Computed values

iron palladium arsenide FePdAs [P4/nmm, No. 129]; DFT (r2SCAN); net magnetization: 0.9 μ_B/atom
Cs2SnCl3Br [I4mm, No. 107]; DFT (PBEsol); stiffness matrix element C33: 32.31 GPa; stiffness matrix element C44: 3.71 GPa; Poisson's ratio from the Hill-averaged bulk and shear moduli: 0.327; polycrystalline longitudinal sound velocity: 2.752 km s⁻¹; S-wave velocity of the polycrystalline material: 1.397 km s⁻¹; elastic Debye temperature θD: 139.0 K
Ga5C3N [P6_3mc, No. 186]; PET-MAD-S 1.6+D3(BJ) (machine-learned potential); wavenumber of the lowest-lying optical phonon at the Brillouin zone centre (negative if imaginary): 51.66 cm-1
intermetallic Ti5Ni3 [Im-3m, No. 229]; DFT (PBEsol); electronic DOS in a window of about ±0.2 eV centered on the Fermi energy: 1.614 states/eV per atom; Hill shear modulus: 26.80 GPa; modulus of elasticity (Hill average): 75.98 GPa; stiffness matrix element C11: 201.3 GPa; stiffness matrix element C12: 129.6 GPa; stiffness matrix element C44: 22.03 GPa
Y4Po3Te [Pm-3m, No. 221]; mBEEF; formation enthalpy: -1.1 eV/atom
HfOI2 [R3m, No. 160], pressure: 1.5 GPa; rev-vdW-DF2; strong optical absorption onset E_onset at 10 μm⁻¹: 2.552 eV; spectral reflectance at 589 nm: 29.01 %; refractive index at 589 nm: 3.328; imaginary refractive index (589 nm): 0.140; refractive index at 193 nm: 2.000; imaginary refractive index (193 nm): 1.527
lithium scandium bismuth oxide LiSc2BiO6 [R3, No. 146], -0.75% (0001) biaxial strain; optB88-vdW; computed Eg: 2.5 eV
SrPbTeO6 [P312, No. 149], fixed SrSnTeO6 cell; G0W0+BSE; lowest direct exciton binding energy: 0.663 eV; optical gap (lowest bright exciton): 3.513 eV; n_BSE(589 nm): 1.972